Calculated properties

the aqueous [AsO3(OH)]²⁻ ion (singlet with a tetrahedral ligand arrangement) was studied in B3LYP-D4/C-PCM with no outer waters, where its maximum harmonic vibrational wavenumber equals 3765 cm⁻¹. Within B3LYP-D4/C-PCM with no outer waters, aqueous [Co(SO3)(H2O)5] (octahedral, quartet, ligand bound by 1 O; ligand, in any protonation state: sulfite) is found to have a maximum harmonic vibrational wavenumber of 3828 cm⁻¹. Within B3LYP-D4/C-PCM with no outer waters, C5H10NO2S⁻(aq) (singlet; ligand, in any protonation state: L-methioninate) is found to have a maximum harmonic vibrational wavenumber of 3567 cm⁻¹. Within B3LYP-D4/C-PCM with no outer waters, aqueous [In(NH3)5(H2O)]³⁺ (octahedral, singlet) is found to have a maximum harmonic vibrational wavenumber of 3812 cm⁻¹.